| Crystal | Space group | Case | Theory | Remark | Result |
|---|---|---|---|---|---|
| GaCuZr4 | P4/mcc, no. 124 | - | r²SCAN | - | formation energy -0.31 eV/atom |
| (110) Ni4ScMg3 surface | P4/mmm, no. 123 | t_film = 10.9 Å | GGA-PBEsol | - | WF 4.06 eV |
| VK3O8 | I-42m, no. 121 | Ti_V, 1 in every 4 substituted | DD-PBE0 | doubtful | computed max. energy gap near EF 2.711 eV |
| rock-salt SnSe | Fm-3m, no. 225 | Tl_Sn, 1 in every 16 substituted | N12 | doubtful | substitution energy E_sub 0.18 eV |
| Al6WNb | C2/m, no. 12 | neutral Vac_Al (next to 8 Al, 2 Nb and 2 W), 24 atoms/cell | optB88-vdW | - | electronic DOS in a window of about ±0.4 eV centered on the Fermi energy 0.199 states/eV per atom |
| Mo4W4Nb3 | - | thin film exposing the (100) face, ~14 Å thick, indexed on the ordered crystal's axes | r²SCAN | - | WF 4.33 eV |
| ScNi8Au3 | R3m | neutral Ni vacancy (site 2 of 4), 36-atom cell | r²SCAN+rVV10 | - | electronic DOS in a window of about ±0.4 eV centered on the Fermi energy 1.088 states/eV per atom |
| Al5Pt | I4/mcm, no. 140 | Co_Pt, 1 in every 4 substituted | GGA-PBEsol | - | substitution energy E_sub 0.94 eV |
| ordered K2CuAs0.5Sb0.5 | Amm2, no. 38 | neutral As_Cu, 32 atoms per supercell, pure elements as reference | PET-OMat-S (machine-learned potential) | - | energy of formation 0.27 eV |
| Ga2Ni4YLa | P-6m2, no. 187 | neutral La_Ni (next to 3 Ga, 1 La, 3 Ni and 3 Y), 32 atoms/cell | r²SCAN | - | electronic DOS in a window of about ±0.4 eV centered on the Fermi energy 0.652 states/eV per atom |
| Al2Ta3W3 | Pmm2, no. 25 | - | GGA-PBEsol | - | computed band gap 0.00 eV |
| Al4CO4 | Cmc21 | (010) surface, 8.6 Å film | optB88-vdW | - | conduction band minimum below the vacuum level 5.21 eV |